Calculated properties

[r2SCAN] Fe2RhPd3 [Cmmm]: absorption of a small sphere in water (400 to 700 nm) = 12 μm²/μm³, absorption of a small sphere in water (700 to 1350 nm) = 3.6 μm²/μm³